MgPuO4 [P21/c] was studied in r2SCAN shifted to the HSE06 gap, where its n (λ = 589 nm, E at 12° to a) equals 2.29, its refractive index nb at 589 nm equals 2.42 and its refractive index at 589 nm at 13° to the c axis equals 2.62.

Na2Tl3I3Br2 [I4/mmm] was studied in r2SCAN+rVV10 shifted to the HSE06 gap, where its ordinary index no at 589 nm (E ⊥ c) equals 2.25 and its refractive index at 589 nm for light polarized along c equals 2.15.

Within r2SCAN shifted to the HSE06 gap, Na2Ba6Nb2O9(PO4)2 [P-3m1] is found to have an ordinary index no at 589 nm (E ⊥ c) of 1.92 and a refractive index at 589 nm for light polarized along c of 1.93.

Within r2SCAN+rVV10 shifted to the HSE06 gap, Br1 H2 La1 [R-3m] is found to have an ordinary index no at 589 nm (E ⊥ c) of 2.31 and a refractive index at 589 nm for light polarized along c of 2.19.

Gd2 Ge2 O7 [P1] was studied in r2SCAN shifted to the HSE06 gap, where its index of refraction at 34° to the b-axis for a wavelength of 589 nm equals 1.89, its refractive index at 589 nm at 41° to the c axis equals 1.90 and its n (λ = 589 nm, E at 40° to a) equals 1.92.

LuSBr [Pmmn] was studied in r2SCAN+rVV10 shifted to the HSE06 gap, where its refractive index along the a axis at 589 nm equals 2.24, its refractive index nb at 589 nm equals 2.28 and its refractive index at 589 nm for light polarized along c equals 2.14.

barium calcium germanide (BaCa3Ge2) [Pmc2_1] was studied in r2SCAN shifted to the HSE06 gap, where its refractive index along the a axis at 589 nm equals 3.94, its refractive index nb at 589 nm equals 4.27 and its refractive index at 589 nm for light polarized along c equals 4.79.

C22H24N2O8 [P-1] was studied in r2SCAN+rVV10 shifted to the HSE06 gap, where its index of refraction at 44° to the b-axis for a wavelength of 589 nm equals 1.51, its refractive index at 589 nm at 42° to the c axis equals 1.88 and its index of refraction at 47° to the b-axis for a wavelength of 589 nm equals 2.19.

Within r2SCAN shifted to the HSE06 gap + SOC, cesium potassium thallium telluride (CsKTl2Te2) [P-3m1] is found to have an ordinary index no at 589 nm (E ⊥ c) of 4.00 and a refractive index at 589 nm for light polarized along c of 3.75.

Within r2SCAN+rVV10 shifted to the HSE06 gap, Mg4CdSe5 [P3m1] is found to have an ordinary index no at 589 nm (E ⊥ c) of 2.26 and a refractive index at 589 nm for light polarized along c of 2.27.

Within r2SCAN shifted to the HSE06 gap, K2NpPuN4 [P2/m] is found to have a n(589 nm, E ⊥ ab) of 2.34, a refractive index along the a axis at 589 nm of 3.49 and a refractive index nb at 589 nm of 3.38.

lithium nickel manganese oxide (Li5Ni3Mn2O10) [P-1] was studied in r2SCAN+U shifted to the HSE06 gap, where its n (λ = 589 nm, E at 37° to a) equals 0.71, its index of refraction at 34° to the b-axis for a wavelength of 589 nm equals 2.32 and its refractive index at 589 nm at 45° to the c axis equals 2.42.

As1 Au1 S1 [Pca2_1] was studied in r2SCAN+rVV10 shifted to the HSE06 gap, where its refractive index along the a axis at 589 nm equals 3.49, its refractive index nb at 589 nm equals 5.21 and its refractive index at 589 nm for light polarized along c equals 5.62.

potassium sodium copper fluoride (KNaCuF6) [P312] was studied in r2SCAN shifted to the HSE06 gap, where its ordinary index no at 589 nm (E ⊥ c) equals 1.88 and its refractive index at 589 nm for light polarized along c equals 1.93.

Within r2SCAN shifted to the HSE06 gap, Cd1 Cu2 Ge1 Se4 [Pmn2_1] is found to have a refractive index along the a axis at 589 nm of 3.12, a refractive index nb at 589 nm of 3.62 and a refractive index at 589 nm for light polarized along c of 3.26.

Within r2SCAN+rVV10 shifted to the HSE06 gap, Cs2GaTiS4 [Fddd] is found to have a refractive index along the a axis at 589 nm of 2.63, a refractive index nb at 589 nm of 1.98 and a refractive index at 589 nm for light polarized along c of 1.99.

Within r2SCAN+U shifted to the HSE06 gap, Sr2V3O8 [C2/m] is found to have a n (λ = 589 nm, E at 6° to a) of 1.98, a refractive index nb at 589 nm of 2.18 and a refractive index approximately perpendicular to (001) at a wavelength of 589 nm of 2.38.

Within r2SCAN+rVV10 shifted to the HSE06 gap, Br6 Cs1 Na2 Sb1 [R3] is found to have an ordinary index no at 589 nm (E ⊥ c) of 2.06 and a refractive index at 589 nm for light polarized along c of 2.05.

Within r2SCAN+rVV10 shifted to the HSE06 gap, Br2 Cl3 Pu1 [Cm] is found to have a n (λ = 589 nm, E at 18° to a) of 2.15, a refractive index nb at 589 nm of 2.08 and a refractive index at 589 nm at 27° to the c axis of 2.27.

Within r2SCAN+rVV10 shifted to the HSE06 gap, LiInNpCl6 [P-31c] is found to have an ordinary index no at 589 nm (E ⊥ c) of 2.16 and a refractive index at 589 nm for light polarized along c of 2.24.

Ca3 Ga2 Ge4 O14 [C2] was studied in r2SCAN shifted to the HSE06 gap, where its refractive index nb at 589 nm equals 1.79, its refractive index along the a axis at 589 nm equals 1.79 and its n(589 nm, E ⊥ ab) equals 1.83. Experimentally, Ca3 Ga2 Ge4 O14 (P321) has a refractive index of 1.8239 (at 589 nm, greatest principal value).

barium manganese niobium oxide (Ba2MnNbO6) [Pnma] was studied in r2SCAN+U shifted to the HSE06 gap, where its refractive index along the a axis at 589 nm equals 2.35, its refractive index nb at 589 nm equals 2.31 and its refractive index at 589 nm for light polarized along c equals 2.32.

Within r2SCAN shifted to the HSE06 gap, lithium uranium selenide (Li2USe3) [Cmmm] is found to have a refractive index along the a axis at 589 nm of 2.52, a refractive index nb at 589 nm of 2.30 and a refractive index at 589 nm for light polarized along c of 2.53.

indium tungsten oxide (InWO4) [P2_1/c] was studied in r2SCAN+U shifted to the HSE06 gap, where its refractive index at 589 nm at 10° to the c axis equals 2.11, its refractive index nb at 589 nm equals 2.18 and its n(589 nm) nearly ⊥ bc equals 2.61.

Within r2SCAN shifted to the HSE06 gap, CsK2Sc(PO4)2 [P-3m1] is found to have an ordinary index no at 589 nm (E ⊥ c) of 1.67 and a refractive index at 589 nm for light polarized along c of 1.66.

RbInGa2Cl8 [P-3] was studied in r2SCAN+rVV10 shifted to the HSE06 gap, where its ordinary index no at 589 nm (E ⊥ c) equals 1.76 and its refractive index at 589 nm for light polarized along c equals 1.80.

Within r2SCAN+U shifted to the HSE06 gap, zinc nickel fluoride (ZnNiF4) [C2/c] is found to have a refractive index nb at 589 nm of 1.56, a refractive index at 589 nm at 59° to the c axis of 1.57 and a n (λ = 589 nm, E at 15° to a) of 1.57.

F5 O2 Sc3 [Pnma] was studied in r2SCAN shifted to the HSE06 gap, where its refractive index along the a axis at 589 nm equals 1.82, its refractive index nb at 589 nm equals 1.77 and its refractive index at 589 nm for light polarized along c equals 1.76.

strontium actinium uranium phosphide (Sr3Ac2UP6) [C2/m] was studied in r2SCAN+rVV10 shifted to the HSE06 gap, where its refractive index at 589 nm at 35° to the c axis equals 3.20, its refractive index nb at 589 nm equals 3.52 and its n (λ = 589 nm, E at 16° to a) equals 3.81.

Within r2SCAN shifted to the HSE06 gap, terbium thulium silver oxide (TbTmAg2O4) [P-3m1] is found to have an ordinary index no at 589 nm (E ⊥ c) of 2.17 and a refractive index at 589 nm for light polarized along c of 2.08.

Within r2SCAN shifted to the HSE06 gap, H-type La2Si2O7 [P-1] is found to have an index of refraction at 24° to the b-axis for a wavelength of 589 nm of 1.79, a n (λ = 589 nm, E at 18° to a) of 1.81 and a refractive index at 589 nm at 23° to the c axis of 1.83.

Na2CaGe6O14 [C2] was studied in r2SCAN shifted to the HSE06 gap, where its n (λ = 589 nm, E at 5° to a) equals 1.74, its refractive index nb at 589 nm equals 1.74 and its refractive index approximately perpendicular to (001) at a wavelength of 589 nm equals 1.79.